Computed values

HSE gives a sheet of LaLuGeI2 (bilayer, 0° twist, I atop I) (remark: doubtful: the run may have ended in a false, metastable or unconverged electronic or spin state) a calculated E_gap of 0.2 eV.